Simulation summary

Q: What does DFT (r2SCAN) give for TiMo2Ge2 (P4/mbm)?
A: The average volume per atom is 15.5 Å³/atom.